{"formula": "gaseous CrCp(CO)(NO)", "case": "name: carbonyl(cyclopentadienyl)(nitrosyl)chromium", "xc": "ωB97X-D3(BJ)", "Cr partial atomic charge (Hirshfeld) [e]": 0.37, "total Hirshfeld charge of the cyclopentadienyl group [e]": -0.10, "net Hirshfeld charge on coordinated CO [e]": 0.02, "net Hirshfeld charge of the nitrosyl ligand [e]": -0.30, "Hirshfeld spin density on Cr": 2.77, "Hirshfeld spin population ρs(Cp)": 0.12}